DFT results

crystal	symmetry	case	method	remark	result
tetragonal Zr2Pd2AlSb	No. 122	-	r²SCAN	-	volume 20.6 Å³ per atom
orthorhombic CdSiN2	No. 33	(010)-oriented surface, 16.7 Å film	HSE06	-	conduction band minimum below the vacuum level 3.51 eV
tetragonal Mg4HgSeTe4	No. 82	-	GGA-PBEsol	-	elastic constant C33 49.25 GPa; elastic constant C44 17.86 GPa; frequency of the highest optical mode at Γ in the computed cell 280.6 cm⁻¹; isotropic Poisson ratio (VRH) 0.355; longitudinal wave speed cL in a polycrystal 3.490 km s⁻¹; aggregate shear-wave velocity VS 1.653 km s⁻¹
hexagonal RbCdCO3F	No. 188	rubidium-site cesium, 1 in 6	r2SCAN+D4	doubtful: it includes the strain energy of another functional's geometry	substitution energy 0.14 eV